HSE06 on r²SCAN+rVV10 geometries predicts that a free-standing (-111) film of 3 cation layers cut from monoclinic (P21/c) HfO2 (with 4 × (O replaced by 2 F) on each face per 44 Å² cell) (remark: this method missed its lab check; the k-mesh can miss a band edge) has an ionization energy (IE) from the bulk VBM to the mean vacuum level of the two faces of 10.75 eV.
one-shot HSE06 on r²SCAN+rVV10 orbitals and geometries gives a vacuum-separated ZrO2 (210) slab containing 3 cation planes and constructed from the antipolar orthorhombic structure (space group Pbca) (orientation given in the axes of a 10.1 × 5.3 × 5.1 Å cell, both faces clean) (remark: not checked against measurements; it may have no barrier to the lower form; only metastable; the k-mesh can miss a band edge) an ionization energy of the surface with the higher vacuum level of 6.44 eV, an ionization energy of the surface with the lower vacuum level of 6.19 eV, an electron affinity E_ea of the termination with the higher vacuum energy of 1.78 eV, an EA (lower-vacuum-level face) of 1.52 eV and a computed electronic band gap (counting any surface states) of 4.67 eV.
r²SCAN+rVV10 predicts that an isolated slab with 4 metal-atom layers built from bulk ferroelectric Pca21 Hf0.5Zr0.5O2 in the (001) orientation (bare slab with optimized in-plane lattice, c as the polar axis, Hf planes alternating with Zr planes, areas and positive/negative faces defined as cut) (remark: not checked against measurements; the film left that phase as it relaxed, and what it became depends on the search; the k-mesh can miss a band edge) has an IE (positive polar face) of 8.43 eV, an ionisation energy at the polarisation's negative face of 8.43 eV, a χ (P⁺ surface) of 3.51 eV, an electron affinity χ of the negatively poled surface of 3.51 eV and a computed electronic band gap (counting any surface states) of 4.92 eV.